Calculated properties

Within rev-vdW-DF2, orthorhombic In2AlPdRh2Zr3 in Amm2, No. 38 (biaxial ε∥ = +1%, (001) plane) is found to have a density of states within about 0.2 eV of the Fermi level of 0.539 states/eV per atom.
trigonal Pt2VSe3Te3 in P3m1, No. 156 was studied in r2SCAN+D3(BJ), where its density of states within about 0.2 eV of the Fermi level equals 0.393 states/eV per atom, its spin polarisation near the Fermi level equals 56.14 % and its largest spin moment on one atom equals 1.953 μB.
Within PBEsol, orthorhombic Ga3Se2S in Immm, No. 71 is found to have a density of states within about 0.2 eV of the Fermi level of 0.384 states/eV per atom.
Within r2SCAN+rVV10+SOC, 1T-NbSe2 in P-3m1, No. 164 (+2.4% [1-100] uniaxial strain, lateral dimensions fixed) is found to have a density of states within about 0.2 eV of the Fermi level of 0.638 states/eV per atom and a mean Fermi velocity of 4.281 10⁵ m/s.